Task: estimate the optB88-vdW//r2SCAN+rVV10 result for the reaction O-H* + Mo(PhEt)2 → O-Mo(PhEt)(PhEt·H)* (Mo(PhEt)2 = bis(ethylbenzene)molybdenum) at a full inhibitor layer of acetic acid (bound by AcOH + OH* → C2H3O2* + H2O; 3.4 per nm²) on amorphous SiO2 with 4.1×10¹⁴ OH/cm² (1.45 nm² surface unit cell) (remark: not checked against measurements; a spectator ligand has slipped on or left its metal; one patch of a glass that a learned potential made; the slab has a lower form).
Answer: TS energy relative to separated reactants 0.87 eV, activation energy from the adsorbed state 1.85 eV, inhibitor-induced shift in transition-state energy (inhibited minus uninhibited surface, each at its best site) 1.37 eV and reaction energy before product desorption, relative to the separated reactants 0.89 eV